| crystal | space group | case | theory | remark | result |
|---|---|---|---|---|---|
| cristobalite-like BO4P | - | +1.5% biaxial (110) strain at constant perpendicular cell length | DFT (r2SCAN) | - | avg. NN distance rNN 1.478 Å |
| rock-salt NZr | Fm-3m | applied [110]–[001] shear of +0.75% | DFT (PBEsol) | - | avg. NN distance rNN 2.276 Å; shortest N–neighbor distance in the first coordination shell 2.276 Å; longest N bond length in the first coordination shell 2.276 Å |
| Ti2Ag | I4/mmm | on the lattice of Ti2Cd | DFT (PBEsol) | - | avg. NN distance rNN 2.812 Å; average of the 12 shortest interatomic distances from the Ag site 2.984 Å |
| tetragonal perovskite O3PbTi | - | +2% biaxial (001) strain at constant perpendicular cell length | DFT (PBEsol) | - | avg. NN distance rNN 2.000 Å; shortest Pb–neighbor distance in the first coordination shell 2.493 Å; longest Pb bond length in the first coordination shell 2.851 Å |
| tetragonal ordered AlAs0.5Sb0.5 | P-4m2 | +1.5% biaxial (001) strain at constant perpendicular cell length | DFT (PBEsol) | - | avg. NN distance rNN 2.558 Å; shortest As–neighbor distance in the first coordination shell 2.527 Å; longest As bond length in the first coordination shell 2.527 Å |
| tetragonal CuIr | P4/mmm | in the NiCu lattice | DFT (PBEsol) | - | avg. NN distance rNN 2.466 Å; average of the 12 shortest interatomic distances from the Ir site 2.481 Å |
| ScGaN2 | R-3m | +1% biaxial strain in the (0001) plane, other dimensions held | DFT (PBEsol) | - | avg. NN distance rNN 2.177 Å; shortest N–neighbor distance in the first coordination shell 2.165 Å; longest N bond length in the first coordination shell 2.212 Å |
| cubic Rb3Sb | Fm-3m | in the K3Sb lattice | DFT (PBEsol) | doubtful | avg. NN distance rNN 3.636 Å; average of the 8 shortest interatomic distances from the Rb site 3.636 Å |
| ZnSiN2 | R-3m | +1.6% biaxial strain in the (0001) plane, other dimensions held | DFT (PBEsol) | - | avg. NN distance rNN 2.006 Å; shortest Si–neighbor distance in the first coordination shell 1.936 Å; longest Si bond length in the first coordination shell 1.936 Å |
| TiAgIrAl | F-43m | on the lattice of TiRuIrAl | DFT (PBEsol) | - | avg. NN distance rNN 2.614 Å; average of the 8 shortest interatomic distances from the Ag site 2.614 Å |
| cubic BiPdY | F-43m | in the YNiBi lattice | DFT (PBEsol) | - | avg. NN distance rNN 2.767 Å; average of the 8 shortest interatomic distances from the Pd site 2.767 Å |
| 2H graphite (C) | - | +2.4% biaxial (0001) strain at constant perpendicular cell length | rev-vdW-DF2 | - | avg. NN distance rNN 1.457 Å; shortest C–neighbor distance in the first coordination shell 1.457 Å; longest C bond length in the first coordination shell 1.457 Å |
| hexagonal GaLiSb | P6_3mc | in the LiGaGe lattice | DFT (PBEsol) | doubtful | avg. NN distance rNN 2.564 Å |
| trigonal AlN2Y | P3m1 | +2% biaxial (0001) strain at constant perpendicular cell length | DFT (PBEsol) | - | avg. NN distance rNN 2.000 Å; shortest Y–neighbor distance in the first coordination shell 2.164 Å; longest Y bond length in the first coordination shell 2.356 Å |
| GaBP2 | P-4m2 | on the lattice of GaBAs2 | DFT (PBEsol) | - | avg. NN distance rNN 2.208 Å; average of the 4 shortest interatomic distances from the P site 2.269 Å |
| trigonal ordered Sn0.25Si0.75 | P3m1 | +2% biaxial (0001) strain at constant perpendicular cell length | DFT (r2SCAN) | - | avg. NN distance rNN 2.448 Å; shortest Si–neighbor distance in the first coordination shell 2.377 Å; longest Si bond length in the first coordination shell 2.625 Å |
| cubic BrRb | Fm-3m | in the KBr lattice | DFT (PBEsol) | - | avg. NN distance rNN 3.264 Å; average of the 6 shortest interatomic distances from the Rb site 3.264 Å |
| YGaN2 | P3m1 | -2.25% biaxial strain in the (11-20) plane, other dimensions held | DFT (PBEsol) | - | avg. NN distance rNN 1.990 Å; shortest N–neighbor distance in the first coordination shell 1.895 Å; longest N bond length in the first coordination shell 2.277 Å |
| cubic RuV2W | Fm-3m | in the WMo2Ru lattice | DFT (PBEsol) | - | avg. NN distance rNN 2.694 Å; average of the 8 shortest interatomic distances from the V site 2.694 Å |
| B2 CdSr | - | applied [001]–[110] shear of +3.38% | DFT (PBEsol) | - | avg. NN distance rNN 3.392 Å; shortest Cd–neighbor distance in the first coordination shell 3.392 Å; longest Cd bond length in the first coordination shell 3.502 Å |
| cubic Cl6Cs2Pb | Fm-3m | +2.4% biaxial (001) strain at constant perpendicular cell length | DFT (PBEsol) | - | avg. NN distance rNN 2.806 Å; shortest Cs–neighbor distance in the first coordination shell 3.730 Å; longest Cs bond length in the first coordination shell 3.773 Å |
| AlPt | Pm-3m | on the lattice of ScPt | DFT (PBEsol) | - | avg. NN distance rNN 2.824 Å; average of the 8 shortest interatomic distances from the Al site 2.824 Å |
| tetragonal O4PSc | I4_1/amd | in the YPO4 lattice | DFT (PBEsol) | - | avg. NN distance rNN 1.692 Å; average of the 8 shortest interatomic distances from the Sc site 2.307 Å |
| wurtzite GaN | - | +1.5% biaxial (0001) strain at constant perpendicular cell length | DFT (PBEsol) | - | avg. NN distance rNN 1.965 Å; shortest N–neighbor distance in the first coordination shell 1.965 Å; longest N bond length in the first coordination shell 1.968 Å |